First-principles data

r2SCAN meta-GGA predicts that the (0 0 1) SrRu2P2 surface (I4/mmm) (top layer half a layer of Sr, then P) has a perpendicular relaxation of the outermost strontium atoms away from the slab's central plane of -0.35 Å.

r²SCAN+rVV10 predicts that CuMoTeO6 (P2_12_12) has a ΔHf of -1.48 eV per atom.

DD-RSH-CAM predicts that a tin-on-strontium antisite (SnSr) in tetragonal SrSnO3 (I4/mcm) (remark: further charges may be stable) has an E(0/2+) - E_VBM of 3.07 eV and an E_CBM - E(0/2+) of 1.75 eV.

r²SCAN+rVV10 predicts that the (010) surface of C10H18Cu2N4O10 (P-1) (ending in half a plane of H over half a plane of H and O) has a computed surface gap of 1.65 eV.

r2SCAN meta-GGA gives the (11-20) wurtzite AlN surface (top layer AlN, then AlN) a surface energy per unit area of 2.51 J/m2.

r²SCAN with HSE06 band edges predicts that Er on Te's site in SnTe3O8 (Ia-3) (remark: further charges may be stable; 4f levels left out) has an E(0/3+) - E_VBM of 1.33 eV, an E_CBM - E(0/3+) of 3.32 eV, an E(1-/0) - E_VBM of 1.46 eV and an E_CBM - E(1-/0) of 3.19 eV.

r2SCAN meta-GGA gives the (01-12) Ba3Sc4O9 surface (R-3) (top layer half a layer of BaO, then O) a surface energy per unit area of 0.94 J/m2.

r²SCAN+rVV10 with HSE06 band edges gives arsenic-site germanium (GeAs) in K3BAs2 (C2/c) (in the growth limit that most favours this defect) (remark: further charges may be stable) a formation energy E_f of the defect with charge 0 for a Fermi level at the top of the valence band of 1.24 eV and a formation energy E_f of the defect with charge -1 for a Fermi level at the top of the valence band of 2.67 eV.

r²SCAN+rVV10 gives SnSe2 (R-3m) an exfoliation energy (E_exf) of 15.6 meV/Å^2, an exfoliation energy of 66 meV atom⁻¹ and an exfoliation energy from a more stable stacking of 17.1 meV/Å^2.

HSE06 hybrid DFT predicts that a selenium vacancy (VSe) in Cu2MgSiTeSe3 (Cm) (on the 2a site, fractional coordinates 0.89, 0, 0.74) (remark: further charges may be stable) has an E(0/2+) - E_VBM of 0.19 eV and an E_CBM - E(0/2+) of 1.59 eV.

r²SCAN+rVV10 with HSE06 band edges gives copper-site chromium (CrCu) in CaYCuTeSe2 (Cmcm) (remark: further charges may be stable) a zero-phonon line for electron capture in charge state +1 of 1.14 eV, a dFC (electron capture, initial charge state +1) of 0.26 eV, an average phonon energy for electron capture in charge state +1 of 20 meV, a S (Huang–Rhys, lower bound) for e⁻ capture at q = +1 of 12.8, a classical electron capture barrier for charge state +1 of 0.74 eV and a vertical emission energy for radiative electron capture by the +1 state of 0.88 eV.

r2SCAN meta-GGA gives iron diffusing interstitially in wurtzite ZnO (P6_3mc) (charge state +3, unpaired electrons: 5) (remark: In r2SCAN a form with the displaced host atom further from the guest, or the host further rearranged, lies up to 0.3 eV below the lowest compact form) a migration barrier within the (0 0 1) plane of 1.08 eV and an upper limit of the migration energy for three-dimensional diffusion of 1.31 eV.